Ag5MgSr (1 0 0) surface (No. 119), film thickness 3.6 Å by r2SCAN+SOC => density of electronic states g(E) within roughly 0.2 eV on either side of the Fermi level 0.377 states/eV per atom
V3C2 (No. 167) by DFT-r2SCAN => density of electronic states g(E) within roughly 0.2 eV on either side of the Fermi level 0.642 states/eV per atom
FeB4 (P63/mmc), (10-10) surface, 7.4 Å film by DFT-HSE06 => density of electronic states g(E) within roughly 0.2 eV on either side of the Fermi level 0.135 states/eV per atom, spin polarisation in the vicinity of the Fermi level 8.02 %, highest spin moment of any atom 2.497 μB
AgHfGe2 (No. 129) by rMGGAC => density of electronic states g(E) within roughly 0.2 eV on either side of the Fermi level 0.375 states/eV per atom
PtMg2Sr (0 0 1) surface (No. 63), film thickness 16.2 Å by DFT (LDA) => density of electronic states g(E) within roughly 0.2 eV on either side of the Fermi level 0.542 states/eV per atom
Sc6Sb3AsSe2 (C2/m), (010) surface, 17.7 Å film by DFT-HSE06 => density of electronic states g(E) within roughly 0.2 eV on either side of the Fermi level 0.316 states/eV per atom
InZnAu4Sr, (100)-cut slab, t ≈ 7 Å, outermost Au atoms replaced with Cu by DFT-PBEsol (remark: doubtful) => density of electronic states g(E) within roughly 0.2 eV on either side of the Fermi level 0.352 states/eV per atom
ZrAg2 (I4/mmm), (100) surface, 8.8 Å film by DFT-PBEsol => density of electronic states g(E) within roughly 0.2 eV on either side of the Fermi level 0.759 states/eV per atom